## the reaction SiBrI3* → SiBrI2* + I* on Si-terminated hexagonal MoSi2(10-11)
harmonic transition-state theory on RPBE//rev-vdW-DF2 results
remark: the surface itself rearranges
log10 of the backward rate constant in s⁻¹ (300 °C, per site at unit coverages): 1.0

## C (Fd-3m), in tension along [100], other stresses relaxed
DFT (PBEsol) results
true tensile stress (at 1% tensile strain): 10.3 GPa
true tensile stress (at 2.5% tensile strain): 25.5 GPa
true tensile stress (at 5% tensile strain): 50.0 GPa
true tensile stress (at 7.5% tensile strain): 73.1 GPa
true tensile stress (at 10% tensile strain): 94.7 GPa
true tensile stress (at 12.5% tensile strain): 114.8 GPa

## gas-phase reaction GeMe3(tBu) → GeMe3 + tBu
a collision-limit estimate on r2SCAN-D4//PBE0-D3(BJ) results
remark: not checked against measurements
log10 of an upper bound on the high-pressure rate constant in s⁻¹ (200 °C): -8.8
log10 of an upper bound on the high-pressure rate constant in s⁻¹ (300 °C): -3.7
log10 of an upper bound on the high-pressure rate constant in s⁻¹ (400 °C): -0.2

## isolated neutral Fe–Cd diatomic system, lowest electronic state found, relative to the separate atoms
scalar-relativistic r2SCAN results
remark: not checked against measurements
interaction energy (0.3 Å apart): 7984.0 eV
interaction energy (0.35 Å apart): 5370.2 eV
interaction energy (0.4 Å apart): 3740.3 eV
interaction energy (0.45 Å apart): 2693.4 eV
interaction energy (0.5 Å apart): 1980.8 eV
interaction energy (0.6 Å apart): 1051.6 eV

## Nb(110) with 0.8 F per nm² on its terrace, etch step *NbF4 + *F → NbF5(g) (the Nb is an adatom, and takes F from the terrace), 1.23 nm² cell
r2SCAN+rVV10 results
remark: not checked against measurements; a higher saddle may lie on the way; other bonds change too
activation barrier: 1.17 eV
reverse barrier (from the adsorbed products): 0.89 eV
overall barrier (largest rise from any state to a later one, desorption included): 4.11 eV

## cyclo[C(CH2CH3)CH2CH2CH2CH2CH2]_ads → cyclo[C(CH2CH3)CH2CH2CH2CH2CH]_ads + H_ads at the molybdenum (111) surface
optB88-vdW//rev-vdW-DF2 results
remark: not checked against measurements
reaction energy (each species adsorbed separately): -0.41 eV

## reaction TaBr5(g) + 2 SiCl4(g) + 13/2 H2(g) → TaSi2(s) + 5 HBr(g) + 8 HCl(g)
CCSD(T) with measured sublimation enthalpies and rev-vdW-DF2's formation energy of the solid results
reaction enthalpy at 298 K: 7.79 eV

## amorphous Ga-Zn oxide (Ga:Zn = 2:1), Ga atom (neighbours O at 1.81, 1.84, 1.86 and 1.87 Å; nearest metal Zn at 2.78 Å; 5.83 Å from the defect) at an O vacancy holding one H (charge 0; as H on metal; the missing O was bonded to 2 Ga and 1 Zn; nearest metals Zn at 1.9 Å, Ga at 2.0 Å, Ga at 2.5 Å, Ga at 2.7 Å and Ga at 3.2 Å)
HSE06 on r2SCAN geometries results
remark: not checked against measurements; a learned potential made the glass; this method's Ga and In couplings were 30 to 70% too small in two measured radicals; the isotropic part lacks core polarization; this form is never the stable one in HSE06
isotropic ⁶⁹Ga hyperfine coupling: 54.8 MHz
principal ⁶⁹Ga hyperfine value (smallest in size): 52.0 MHz
principal ⁶⁹Ga hyperfine value (middle in size): 52.1 MHz
principal ⁶⁹Ga hyperfine value (largest in size): 60.4 MHz